Calculated properties

| formula | symmetry | theory | rigidity modulus [GPa] | Young's modulus (Y) [GPa] | ν | volumetric mass density [g/cm³] | modulus of hydrostatic compression [GPa] | universal anisotropy index (5G_V/GR + KV/KR − 6) |
|---|---|---|---|---|---|---|---|---|
| Ca₃YSn₁₂ | P4/mmm | DFT (r2SCAN) | 26.1 | 67.2 | 0.29 | 6.42 | 52.5 | 0.18 |
| Sr₂Pd₃In₂ | C2/m | DFT (r2SCAN) | 17.3 | 47.4 | 0.37 | 7.20 | 60.4 | 0.68 |